Formula  System  Method  Remark  Result
hexagonal GaN  Be_Ga–Mg_Ga complex, charge -1, spin 1/2, about C1 symmetry, nucleus: Ga with 4 N at 1.94 to 1.96 Å, 1.96 Å from the atom with the most spin  DD-PBE0 on HSE06 geometries  -  C_Q(⁶⁹Ga) 6.66 MHz; local spin population from Voronoi analysis -0.006 electrons
β-Ga₂O₃  Be_Ga–In_Ga complex, charge +1, spin 1, on the Ga site with 4 O at a mean 1.84 Å and the Ga site with 6 O at a mean 2.00 Å, about C1 symmetry, nucleus: Ga with 6 O at 1.91 to 2.11 Å, 4.19 Å from the atom with the most spin  r2SCAN on HSE06 geometries  the sign means little, as η is near 1  C_Q(⁶⁹Ga) 13.8 MHz